Compound  Symmetry  Case  Functional  Remark  Most negative stable charge state [e]
monoclinic HfO2  P21/c  C on O's site next to Y on Hf's site  DFT-HSE06  shallow levels aren't counted  -3